Simulation summary

- Mo(C6H6)(CO)3* → Mo(CO)3* + C6H6* on Mo(110) precovered with 11.4 O atoms/nm², A = 1.75 nm²: harmonic transition-state theory on r2SCAN+rVV10//rev-vdW-DF2 (remark: the same calculation in rev-vdW-DF2 missed its lab check on clean surfaces' barriers; the layer has a lower arrangement that the search missed; the surface itself rearranges; the layer rearranges into a higher form than its reference, and a lower one may exist; only an estimate, as no saddle converged) base-10 logarithm of the reaction probability per incident gas molecule at 300 °C, if not blocked by the layer -9.9
- dissociation of adsorbed HCHO into adsorbed CH2 and O on Ru(0001) at an EtCp precoverage of 1.9 nm⁻², A = 1.59 nm²: harmonic transition-state theory on RPBE//rev-vdW-DF2 (remark: any barrier to entering the layer is left out) base-10 logarithm of the reaction probability per incident gas molecule at 300 °C, if not blocked by the layer -11.0